Simulation summary

Rh2CoAgAl4 in R-3m; PET-OMat-S (machine-learned potential); C44: 39.46 GPa; νH: 0.388; polycrystalline P-wave velocity: 5.312 km s⁻¹; transverse sound velocity vt of the polycrystalline aggregate: 2.274 km s⁻¹; Debye temperature derived from elastic moduli: 319.1 K
tetragonal SrMg4Ag5 in #123; PET-OMat-S (machine-learned potential); C44: 29.12 GPa; νH: 0.312; polycrystalline P-wave velocity: 3.700 km s⁻¹; transverse sound velocity vt of the polycrystalline aggregate: 1.933 km s⁻¹; Debye temperature derived from elastic moduli: 234.8 K
tetragonal PtCu2Al in #123; MACE-MPA-0 (machine-learned potential); C44: 84.69 GPa; νH: 0.342; polycrystalline P-wave velocity: 4.767 km s⁻¹; transverse sound velocity vt of the polycrystalline aggregate: 2.337 km s⁻¹; Debye temperature derived from elastic moduli: 329.8 K
hexagonal SrAuAs in #187; PET-OMAD-S (machine-learned potential); C44: 24.05 GPa; νH: 0.274; polycrystalline P-wave velocity: 3.573 km s⁻¹; transverse sound velocity vt of the polycrystalline aggregate: 1.994 km s⁻¹; Debye temperature derived from elastic moduli: 228.1 K
tetragonal Ti6CrWFe4 in #139; PET-OMat-S (machine-learned potential); C44: 70.49 GPa; νH: 0.302; polycrystalline P-wave velocity: 6.017 km s⁻¹; transverse sound velocity vt of the polycrystalline aggregate: 3.205 km s⁻¹; Debye temperature derived from elastic moduli: 445.3 K
Au2AlGaO4 in R-3m; MACE-MPA-0+D3(BJ) (machine-learned potential); C44: 36.13 GPa; νH: 0.329; polycrystalline P-wave velocity: 4.979 km s⁻¹; transverse sound velocity vt of the polycrystalline aggregate: 2.511 km s⁻¹; Debye temperature derived from elastic moduli: 368.9 K
tetragonal V2MnRu3 in #123; PET-OMat-S (machine-learned potential) (remark: not the ground state); C44: 94.54 GPa; νH: 0.312; polycrystalline P-wave velocity: 5.757 km s⁻¹; transverse sound velocity vt of the polycrystalline aggregate: 3.009 km s⁻¹; Debye temperature derived from elastic moduli: 418.9 K
CoAg2Cu3 in P3m1; MACE-MPA-0 (machine-learned potential); C44: 30.52 GPa; νH: 0.348; polycrystalline P-wave velocity: 4.251 km s⁻¹; transverse sound velocity vt of the polycrystalline aggregate: 2.054 km s⁻¹; Debye temperature derived from elastic moduli: 284.6 K
rhombohedral H4MnSb3NS6 in #146; PET-OMat-S (machine-learned potential); C44: 2.54 GPa; νH: 0.347; polycrystalline P-wave velocity: 2.712 km s⁻¹; transverse sound velocity vt of the polycrystalline aggregate: 1.312 km s⁻¹; Debye temperature derived from elastic moduli: 162.4 K
Y8S3 in R-3m; SevenNet-0 (machine-learned potential); C44: 12.79 GPa; νH: 0.390; polycrystalline P-wave velocity: 4.058 km s⁻¹; transverse sound velocity vt of the polycrystalline aggregate: 1.726 km s⁻¹; Debye temperature derived from elastic moduli: 193.7 K
Ag2HfCl6 in R-3; PET-MAD-S 1.6+D3(BJ) (machine-learned potential); C44: 7.37 GPa; νH: 0.341; polycrystalline P-wave velocity: 2.579 km s⁻¹; transverse sound velocity vt of the polycrystalline aggregate: 1.268 km s⁻¹; Debye temperature derived from elastic moduli: 146.5 K
tetragonal Co2NiSn in #123; GAM (remark: doubtful); C44: 118.2 GPa; νH: 0.325; polycrystalline P-wave velocity: 4.732 km s⁻¹; transverse sound velocity vt of the polycrystalline aggregate: 2.408 km s⁻¹; Debye temperature derived from elastic moduli: 339.4 K
Ag2Zn3Al3 in R32; PET-OMat-S (machine-learned potential); C44: 36.19 GPa; νH: 0.328; polycrystalline P-wave velocity: 4.338 km s⁻¹; transverse sound velocity vt of the polycrystalline aggregate: 2.193 km s⁻¹; Debye temperature derived from elastic moduli: 288.1 K
trigonal Lu9Al3O2 in #164; PET-OMat-S (machine-learned potential); C44: 42.38 GPa; νH: 0.243; polycrystalline P-wave velocity: 3.780 km s⁻¹; transverse sound velocity vt of the polycrystalline aggregate: 2.203 km s⁻¹; Debye temperature derived from elastic moduli: 262.7 K
rhombohedral FrCrTe2 in #166; HSE06 hybrid DFT; C44: 20.43 GPa; maximum local spin moment: 3.539 μ_B; νH: 0.239; polycrystalline P-wave velocity: 3.029 km s⁻¹; transverse sound velocity vt of the polycrystalline aggregate: 1.773 km s⁻¹; Debye temperature derived from elastic moduli: 181.4 K
rhombohedral TaNbV2C3 in #160; MACE-MPA-0 (machine-learned potential); C44: 35.53 GPa; νH: 0.365; polycrystalline P-wave velocity: 6.512 km s⁻¹; transverse sound velocity vt of the polycrystalline aggregate: 3.005 km s⁻¹; Debye temperature derived from elastic moduli: 449.7 K